cesium chromium trichloride [C2/c] / r²SCAN+U+rVV10 / pressure derivative of the band gap: -64.6 meV/GPa / calculated change in band gap per unit volumetric strain: 1.25 eV / calculated dE_g^dir/d ln V: 1.11 eV / relative change in magnetic moment per unit volumetric strain, (dM/M)/(dV/V): 0.09 / modulus of hydrostatic compression: 19.4 GPa
ZnIn2TiO6 [R3] / r2SCAN meta-GGA / pressure derivative of the band gap: 15.0 meV/GPa / calculated change in band gap per unit volumetric strain: -1.74 eV / modulus of hydrostatic compression: 116 GPa
Y2NiF8 [C2/m] / r²SCAN+U / pressure derivative of the band gap: 10.1 meV/GPa / calculated change in band gap per unit volumetric strain: -0.97 eV / calculated dE_g^dir/d ln V: -0.98 eV / relative change in magnetic moment per unit volumetric strain, (dM/M)/(dV/V): -0.02 / modulus of hydrostatic compression: 95.5 GPa
C3HAg2N3O3 [C2/c] / r²SCAN+rVV10 / pressure derivative of the band gap: -29.6 meV/GPa / calculated change in band gap per unit volumetric strain: 1.10 eV / calculated dE_g^dir/d ln V: 1.09 eV / modulus of hydrostatic compression: 37.2 GPa
palladium bromide [C2/c] / r²SCAN+rVV10 / pressure derivative of the band gap: -84.7 meV/GPa / calculated change in band gap per unit volumetric strain: 1.30 eV / calculated dE_g^dir/d ln V: 0.85 eV / modulus of hydrostatic compression: 15.4 GPa
Cu2CdSiSe4 [I-42m] / r2SCAN meta-GGA / pressure derivative of the band gap: 60.2 meV/GPa / calculated change in band gap per unit volumetric strain: -4.05 eV / calculated dE_g^dir/d ln V: -4.05 eV / modulus of hydrostatic compression: 67.3 GPa
NaTb(SO4)2·H2O [P3_121] / r2SCAN meta-GGA (remark: 4f levels left out) / pressure derivative of the band gap: 77.3 meV/GPa / calculated change in band gap per unit volumetric strain: -4.91 eV / calculated dE_g^dir/d ln V: -4.91 eV / modulus of hydrostatic compression: 63.5 GPa
Ti3NbV2(PO4)6 [R3] / r²SCAN+U / pressure derivative of the band gap: -15.9 meV/GPa / calculated change in band gap per unit volumetric strain: 2.12 eV / calculated dE_g^dir/d ln V: 2.16 eV / relative change in magnetic moment per unit volumetric strain, (dM/M)/(dV/V): 0.33 / modulus of hydrostatic compression: 134 GPa
Gd2Be2GeO7 [P-42_1m] / r2SCAN meta-GGA / pressure derivative of the band gap: 31.6 meV/GPa / calculated change in band gap per unit volumetric strain: -5.16 eV / calculated dE_g^dir/d ln V: -5.16 eV / relative change in magnetic moment per unit volumetric strain, (dM/M)/(dV/V): 0.02 / modulus of hydrostatic compression: 163 GPa
CuTeF6 [P-1] / r2SCAN meta-GGA / pressure derivative of the band gap: 151 meV/GPa / calculated change in band gap per unit volumetric strain: -1.70 eV / calculated dE_g^dir/d ln V: -1.24 eV / relative change in magnetic moment per unit volumetric strain, (dM/M)/(dV/V): -0.27 / modulus of hydrostatic compression: 11.3 GPa
TiGe2O6 [C2/c] / r2SCAN meta-GGA / pressure derivative of the band gap: 16.4 meV/GPa / calculated change in band gap per unit volumetric strain: -1.56 eV / calculated dE_g^dir/d ln V: -2.03 eV / modulus of hydrostatic compression: 95.4 GPa
zinc orthotellurate [C2/c] / r2SCAN meta-GGA / pressure derivative of the band gap: 31.5 meV/GPa / calculated change in band gap per unit volumetric strain: -4.78 eV / calculated dE_g^dir/d ln V: -4.34 eV / modulus of hydrostatic compression: 152 GPa
C13H13AgN4O3S [P-1] / r²SCAN+rVV10 / pressure derivative of the band gap: -128 meV/GPa / calculated change in band gap per unit volumetric strain: 1.98 eV / calculated dE_g^dir/d ln V: 1.83 eV / modulus of hydrostatic compression: 15.5 GPa
strontium orthoplumbate [Pbam] / r2SCAN meta-GGA / pressure derivative of the band gap: 29.2 meV/GPa / calculated change in band gap per unit volumetric strain: -3.03 eV / calculated dE_g^dir/d ln V: -4.27 eV / modulus of hydrostatic compression: 104 GPa
pyrophyllite dehydroxylate (Al2Si4O11) / r²SCAN+rVV10 / pressure derivative of the band gap: 26.0 meV/GPa / calculated change in band gap per unit volumetric strain: -1.12 eV / calculated dE_g^dir/d ln V: -1.12 eV / modulus of hydrostatic compression: 43.1 GPa
SrYAgTe2Se [Cmcm] / r²SCAN+rVV10 / pressure derivative of the band gap: -55.3 meV/GPa / calculated change in band gap per unit volumetric strain: 2.61 eV / modulus of hydrostatic compression: 47.2 GPa
Na4Al3Si3O12(BH4) [P-43n] / r2SCAN meta-GGA / pressure derivative of the band gap: 69.6 meV/GPa / calculated change in band gap per unit volumetric strain: -3.90 eV / calculated dE_g^dir/d ln V: -3.90 eV / modulus of hydrostatic compression: 56.1 GPa
CuMg14NiO16 [P4/mmm] / r²SCAN+U / pressure derivative of the band gap: -6.5 meV/GPa / calculated change in band gap per unit volumetric strain: 1.10 eV / relative change in magnetic moment per unit volumetric strain, (dM/M)/(dV/V): 0.07 / modulus of hydrostatic compression: 170 GPa
BeS [P-3m1] / r²SCAN+rVV10 / pressure derivative of the band gap: -121 meV/GPa / calculated change in band gap per unit volumetric strain: 3.47 eV / calculated dE_g^dir/d ln V: 0.96 eV / modulus of hydrostatic compression: 28.7 GPa; vs experiment: BeS (F-43m): bulk modulus 105 GPa
LaCrO4(OH) [P2_1/c] / r2SCAN meta-GGA / pressure derivative of the band gap: -21.8 meV/GPa / calculated change in band gap per unit volumetric strain: 1.61 eV / calculated dE_g^dir/d ln V: 0.99 eV / modulus of hydrostatic compression: 73.8 GPa
BiNi2SnO6 [R3] / r²SCAN+U / pressure derivative of the band gap: -0.4 meV/GPa / calculated change in band gap per unit volumetric strain: 0.06 eV / calculated dE_g^dir/d ln V: -0.58 eV / relative change in magnetic moment per unit volumetric strain, (dM/M)/(dV/V): 0.12 / modulus of hydrostatic compression: 157 GPa
MgV3(SO4)6 [P1] / r²SCAN+U / pressure derivative of the band gap: -3.2 meV/GPa / calculated change in band gap per unit volumetric strain: 0.16 eV / calculated dE_g^dir/d ln V: -0.15 eV / relative change in magnetic moment per unit volumetric strain, (dM/M)/(dV/V): 0.14 / modulus of hydrostatic compression: 48.8 GPa
Nb(PF6)F4 [P-1] / r²SCAN+rVV10 / pressure derivative of the band gap: 24.2 meV/GPa / calculated change in band gap per unit volumetric strain: -0.34 eV / calculated dE_g^dir/d ln V: -0.37 eV / modulus of hydrostatic compression: 14.2 GPa
Sr2ScRhO5 [Cmc21] / r2SCAN meta-GGA / pressure derivative of the band gap: 1.8 meV/GPa / calculated change in band gap per unit volumetric strain: -0.16 eV / calculated dE_g^dir/d ln V: -0.01 eV / modulus of hydrostatic compression: 85.8 GPa
CrF3·9H2O [R3] / r²SCAN+U+rVV10 / pressure derivative of the band gap: 56.8 meV/GPa / calculated change in band gap per unit volumetric strain: -1.89 eV / calculated dE_g^dir/d ln V: -1.96 eV / relative change in magnetic moment per unit volumetric strain, (dM/M)/(dV/V): -0.04 / modulus of hydrostatic compression: 33.2 GPa
Sr2CuF6 [Pba2] / r2SCAN meta-GGA / pressure derivative of the band gap: -35.4 meV/GPa / calculated change in band gap per unit volumetric strain: 2.42 eV / calculated dE_g^dir/d ln V: 2.42 eV / relative change in magnetic moment per unit volumetric strain, (dM/M)/(dV/V): 0.06 / modulus of hydrostatic compression: 68.4 GPa
NbIrZn2 [F-43m] / r2SCAN meta-GGA / pressure derivative of the band gap: 6.5 meV/GPa / calculated change in band gap per unit volumetric strain: -1.28 eV / calculated dE_g^dir/d ln V: -2.23 eV / modulus of hydrostatic compression: 197 GPa
beta-K2SO4-type potassium selenate / r2SCAN meta-GGA / pressure derivative of the band gap: 97.0 meV/GPa / calculated change in band gap per unit volumetric strain: -2.77 eV / calculated dE_g^dir/d ln V: -2.77 eV / modulus of hydrostatic compression: 28.6 GPa
(C4H4N2)(C6H2O2F4) [P-1] / r²SCAN+rVV10 / pressure derivative of the band gap: -28.7 meV/GPa / calculated change in band gap per unit volumetric strain: 0.42 eV / calculated dE_g^dir/d ln V: -0.15 eV / modulus of hydrostatic compression: 14.6 GPa
Sr2MnS3 [Pnma] / r2SCAN meta-GGA / pressure derivative of the band gap: -52.2 meV/GPa / calculated change in band gap per unit volumetric strain: 2.66 eV / calculated dE_g^dir/d ln V: 2.66 eV / relative change in magnetic moment per unit volumetric strain, (dM/M)/(dV/V): 0.11 / modulus of hydrostatic compression: 51.0 GPa
2H-CuScO2 [P63/mmc] / r2SCAN meta-GGA / pressure derivative of the band gap: -1.5 meV/GPa / calculated change in band gap per unit volumetric strain: 0.21 eV / calculated dE_g^dir/d ln V: 0.41 eV / modulus of hydrostatic compression: 143 GPa
MnFe3Cr2(PO4)6 [P1] / r²SCAN+U / pressure derivative of the band gap: 7.4 meV/GPa / calculated change in band gap per unit volumetric strain: -1.14 eV / calculated dE_g^dir/d ln V: -1.13 eV / relative change in magnetic moment per unit volumetric strain, (dM/M)/(dV/V): 0.16 / modulus of hydrostatic compression: 154 GPa